First-principles data

Q: What does HSE06 give for oxygen vacancy (V_O) in amorphous InGaZnO4 quenched at 270 K/ps (168-atom sample no. 2, Fermi level at the conduction band minimum, against ½O2) (remark: a learned potential made the glass; not checked against measurements; corrected for the glass's own relaxation)?
A: The E_f + E_m (lowest formation energy, long-range migration barrier), q = +2 is 3.57 eV.